Simulation summary

compound, symmetry, case, theory, workfunction [eV]
Ca5Mg, P4/mmm, "(110) surface, 8.4 Å film", PBEsol, 2.86
Hf2IrAl3, P63/mmc, "(10-10) surface, 9.0 Å film", r²SCAN, 3.85
MgZrZn2 intermetallic, -, "slab model of the (110) surface, about 9 Å thick, with Li for the outermost Mg", PBEsol, 3.81
UMoC2, Pnma, "(001) surface, 5.5 Å film", SG4, 4.64